Simulation summary

GLLB-SC run on tetragonal Mg₂O₃Zn (I4/mmm, no. 139), +0.8% biaxial strain parallel to (001) finished: hole conductivity effective mass (directional harmonic mean) = 1.005 m₀